DFT results

formula  theory  remark  enthalpy of activation, ΔH‡, at T = 298 K for one step [kJ mol⁻¹]  STS − S_reactants at 298 K and 1 bar, single step [J/(mol K)]
gas-phase reaction Si(iBu)Cl3 → SiHCl3 + Me2C=CH2  PBE0-D3(BJ)  not checked against measurements  276.5  -11